[PBEsol+U+V] magnesium nickel oxide (Mg₂Ni₃O₈) [C2/m], element: Ni: mean Hubbard parameter U from linear-response calculations = 9.90 eV, average metal–ligand intersite Hubbard V from linear response = 1.35 eV, d-orbital contribution to the valence band maximum from PBEsol+U+V = 4 %
[PBEsol+U+V] zinc vanadium oxide (ZnVO₃) [C2/c], element: V: mean Hubbard parameter U from linear-response calculations = 6.54 eV, average metal–ligand intersite Hubbard V from linear response = 1.21 eV, d-orbital contribution to the valence band maximum from PBEsol+U+V = 23 %
[PBEsol+U+V] Ni7Al16SnO32 [Cm], element: Ni: mean Hubbard parameter U from linear-response calculations = 7.96 eV, average metal–ligand intersite Hubbard V from linear response = 1.09 eV, d-orbital contribution to the valence band maximum from PBEsol+U+V = 3 %
[PBEsol+U+V] SrNiTeO₆ [P312], element: Ni: mean Hubbard parameter U from linear-response calculations = 9.78 eV, average metal–ligand intersite Hubbard V from linear response = 1.22 eV, d-orbital contribution to the valence band maximum from PBEsol+U+V = 3 %